Calculated properties

Au<sub>2</sub>PdCa<sub>8</sub> (Cm) / DFT (r2SCAN) / average volume of calcium atoms by Bader partitioning 21.9 Å^3 / average volume of palladium atoms by Bader partitioning 57.9 Å^3 / average volume of gold atoms by Bader partitioning 60.8 Å^3
Co(BrO<sub>4</sub>)<sub>2</sub>·6H<sub>2</sub>O (P-3m1) / r²SCAN+rVV10 shifted to the HSE06 gap / direct-transition absorption onset at α = 1 × 10⁴ cm⁻¹ 5.32 eV / calculated absorption onset energy minus bandgap 1.85 eV / direct-transition absorption onset at α = 10 × 10⁴ cm⁻¹ 7.43 eV / direct absorption coefficient at 589 nm 0.00 per μm / maximum theoretical PV efficiency for a 0.5-micrometer-thick absorber (direct absorption only) 0.1 %
C<sub>12</sub>H<sub>14</sub>BiBr<sub>5</sub>N<sub>2</sub> (P2<sub>1</sub>) / r²SCAN shifted to the HSE06 gap with spin–orbit coupling / long-wavelength limit of the optical refractive index n<sub>∞</sub> 2.03 / high-frequency dielectric constant ε<sub>∞</sub> 4.13 / n(589 nm) 2.54 / zero-frequency electronic birefringence Δn(0) 0.229 / birefringence Δn at 589 nm 1.080 / direct-transition absorption onset at α = 1 × 10⁴ cm⁻¹ 2.09 eV
Ca2PdO3 (Immm) / DFT (r2SCAN) / electron DOS effective mass 1.3 m_0 / effective density of states for electrons at T = 300 K 3.8e+19 cm⁻³ / energy separation between the two lowest conduction bands 3.02 eV / hole mass 1.6 m_0 / hole density-of-states effective mass 4.7 m_0 / N<sub>V</sub> (300 K) 2.6e+20 cm⁻³
PuB<sub>2</sub>H<sub>8</sub> (R-3m) / DFT (r2SCAN) / colour parameter L* 37 / a* value 7 / CIELAB b* 3 / colour coordinate C* (CIELAB) 7
PdCa<sub>2</sub>Sr (Cmcm) / DFT (r2SCAN) / ρλ product along the least favorable axis 42.9 ×10⁻¹⁶ Ω m²
YCe<sub>2</sub>Rb<sub>3</sub>S<sub>6</sub> (C2/m) / r²SCAN+rVV10 / E<sub>f</sub> -2.14 eV atom⁻¹
Sn<sub>2</sub>RuSc<sub>2</sub> (C2/m) / DFT (r2SCAN) / per-atom electron population of the occupied Sc(3d) states 1.8 / occupied Sc 3d band centre relative to E<sub>F</sub> -1.71 eV / per-atom electron population of the occupied Ru(4d) states 7.6 / occupied Ru 4d band centre relative to E<sub>F</sub> -1.97 eV / per-atom electron population of the occupied Sn(5s) states 1.4 / occupied Sn 5s band centre relative to E<sub>F</sub> -7.80 eV